Crystal, Space group, Functional, Result
Ag-Ga-Al compound AgGa₈Al₅, "I4̄, #82", DFT (r2SCAN), absorption of a small sphere in water (400 to 700 nm) 5.5 μm²/μm³; absorption of a small sphere in water (700 to 1350 nm) 1.8 μm²/μm³
TiTaSi2As2, P4mm, DFT (r2SCAN), reflectance (450 nm) 53 %; reflectance (550 nm) 48 %; reflectance (633 nm) 47 %; reflectance (650 nm) 46 %